Calculated properties

Q: What does r2SCAN+rVV10 give for monoclinic NpHI₂ (Cm)?
A: The electrons per atom (filled shells, Np 6d) is 2.1, the electrons per atom (filled shells, Np 5f) is 4.2, the band centre from the valence band top (filled shells, Np 5f) is -0.20 eV, the electrons per atom (filled shells, H 1s) is 1.1, the band centre from the valence band top (filled shells, H 1s) is -3.30 eV and the electrons per atom (filled shells, I 5p) is 5.1.

Q: What does r2SCAN give for Sr2Au3Ga4Al (P-4m2)?
A: The absorption of a small sphere in water (400 to 700 nm) is 22 μm²/μm³ and the absorption of a small sphere in water (700 to 1350 nm) is 6.0 μm²/μm³.

Task: estimate the r2SCAN result for monoclinic calcium silver oxide CaAgO₂ (C2/m).
Answer: electrons per atom (filled shells, Ag 4d) 9.5, band centre from the Fermi level (filled shells, Ag 4d) -4.04 eV, electrons per atom (filled shells, O 2p) 5.2 and band centre from the Fermi level (filled shells, O 2p) -3.19 eV

Task: estimate the r2SCAN result for rhombohedral intermetallic ZnGa₆Al₁₂ (R3̄).
Answer: states at the Fermi level per eV per atom of its element (Zn 3d) 0.021, states at the Fermi level per eV per atom of its element (Ga 4s) 0.089, states at the Fermi level per eV per atom of its element (Ga 4p) 0.25 and states at the Fermi level per eV per atom of its element (Al 3p) 0.26

Task: estimate the r2SCAN result for tetragonal platinum nickel germanide Pt₂NiGe (P4/mmm).
Answer: states at Fermi level with spin-orbit coupling 0.25 per eV per atom

Q: What does r2SCAN+rVV10 give for orthorhombic Ba₂U(SH)S₄ (Cmc2₁)?
A: The largest spin moment within a sphere is 1.15 μB and the best other order less best altermagnet is -2.6 meV per magnetic atom.

Q: What does r2SCAN give for monoclinic intermetallic Sr₂Rh₂Zn₃ (C2/m)?
A: The permittivity at 633 nm (ε1) is -5.1 and the permittivity at 633 nm (ε2) is 12.

Task: estimate the r2SCAN result for monoclinic intermetallic La₂Mg₃Ru₂ (C2/m).
Answer: volume 23.6 Å³ per atom

Task: estimate the r2SCAN result for cubic intermetallic ScMgPtGa (F4̄3m).
Answer: plasma frequency 6.07 eV, rms Fermi velocity 7.38 ×10⁵ m/s and resistivity times mean free path 10.3 ×10⁻¹⁶ Ω m²

Q: What does HSE06 give for orthorhombic francium europium iodide FrEuI₃ (Cmcm)?
A: The calculated least direct gap is 3.17 eV and the calculated band gap with spin-orbit coupling is 2.85 eV.

Q: What does r2SCAN give for tetragonal intermetallic MnAgAu (I4mm)?
A: The nearest neighbours (Mn–Au) is 2.75 Å and the nearest neighbours (Mn–Ag) is 2.80 Å.

Task: estimate the r2SCAN + spin-orbit coupling result for monoclinic bismuth titanium tantalum oxide BiTi₂TaO₈ (C2/m).
Answer: r2SCAN gap with the coupling 2.45 eV